KNi2CoO6 [Cmcm, orthorhombic] by r²SCAN+U => orientation-averaged κ_ph at 300 K with all elements monoisotopic (Boltzmann transport, r2SCAN with a Hubbard U correction) 38.72 W/m-K